DFT results

orthorhombic GeSe; AMSET without the carriers' screening of phonons (r²SCAN's bands fitted to HSE06's, with spin-orbit coupling); electron mobility at 600 K (AMSET) 54 cm²/Vs; peak n-type thermoelectric power factor S²σ at 600 K from AMSET 43.9 μW/(cm K²); S (AMSET, ne = 10¹⁹ cm⁻³, T = 600 K) -421 μV K⁻¹; zT_max (n-type, 600 K, assumed κ_lat) 1.33; AMSET electron mobility along the second-best axis at 600 K 35 cm²/Vs; electron POP scattering rate at 600 K (undoped crystal) 79.5 per ps
beta-Ga2O3 in C2/m; r²SCAN with the gap of HSE06, with independent particles; imaginary part of the film's refractive index at 193 nm 0.27; n (film, λ = 193 nm) 2.10
Si2Te in R-3m; HSE06 with spin-orbit coupling; Eg (HSE06+SOC) 0.00 eV; HSE06 topological band gap 0.00 eV
Ni2NbGa(11-22) in P6_3/mmc; r2SCAN; work function Φ 4.2 eV